optB88-vdW//r2SCAN+rVV10 gives HfCl4 adsorbed on a full inhibitor layer of acetic acid (bound by AcOH → C2H3O2* + ½ H2; 6.7 per nm²), less one molecule per cell, on clean Cu(111) surface (1.48 nm² cell) (remark: not checked against measurements; the inhibitors move aside, over an unknown barrier) an E$_{ads}$ of the molecule (negative = bound) of -2.08 eV.
r2SCAN+rVV10 predicts that butanethiol adsorbed on OH- and NH-terminated β-Si$_{3}$N$_{4}$(0001) (6.0 OH/nm², 6.0 NH/nm²) (1.50 nm² cell) (remark: not checked against measurements; the slab has a lower form) has an E$_{ads}$ of the molecule (negative = bound) of -0.62 eV.